{"formula": "KLi2CuS2", "sg": "P-6m2, no. 187", "xc": "DFT (PBEsol)", "remark": "doubtful", "density of states N(E) averaged over approximately EF ± 0.2 eV [states/eV per atom]": 0.025}
{"formula": "YScIn2N4", "sg": "R-3m, no. 166", "xc": "r2SCAN meta-GGA", "heat of formation [eV/atom]": -1.01}
{"formula": "natrite (soda ash)", "case": "+1.2% biaxial strain in the (100) plane", "xc": "DFT (PBE)", "calculated Eg [eV]": 3.79}
{"formula": "AlInGa4P4As2", "sg": "Cm", "case": "-2% biaxial strain in the (100) plane", "xc": "MACE-MPA-0 (machine-learned potential)", "E_strained − E_unstrained [meV per atom]": 9.313, "average in-plane stress (tensile positive) [GPa]": -3.403}
{"formula": "HfRe2", "sg": "P6_3/mmc, no. 194", "case": "+1.5% biaxial strain in the (0001) plane", "xc": "DFT (PBEsol)", "εzz (z normal to the (0001) plane) [%]": -1.421}
{"formula": "silicon dioxide (SiO2)", "sg": "P6_222, no. 180", "case": "+2% uniaxial strain along [0001]", "xc": "DFT-LDA", "calculated Eg [eV]": 5.43, "expt.": "unstrained SiO2 (phase not stated): band gap = 9.0 eV (300 K)"}
{"formula": "Sr3Hg", "sg": "Fm-3m, no. 225", "case": "on the lattice of Sr3In", "xc": "PW91", "density of states N(E) averaged over approximately EF ± 0.2 eV [states/eV per atom]": 0.906, "⟨vF⟩ [10⁵ m/s]": 3.099}
{"formula": "4H diamond (carbon)", "sg": "P6_3/mmc, no. 194", "case": "+1.6% uniaxial strain along [0001]", "xc": "GW (G₀W₀@PBEsol)", "calculated direct band gap [eV]": 6.731, "expt.": "unstrained C (diamond, Fd-3m): smallest direct gap = 7.02 eV (single crystal, 295 K, reflectance)"}